With DFT (r2SCAN), we obtain for substitutional Ga on the Zn site (site 2 of 4) in ordered Cd0.125Hg0.375Zn0.5S (P3m1, no. 156) (1 in 12) a ΔE_sub of 1.38 eV.